We ran DFT (PBEsol) on Pd3 Si4 [R-3m] and found that its density is 6.590 g/cm^3, its nearest-neighbor distance averaged over all atoms is 2.465 Å, its a is 3.791 Å, its c is 26.22 Å and its mean Pd-site bond distance (CN = 8) is 2.524 Å.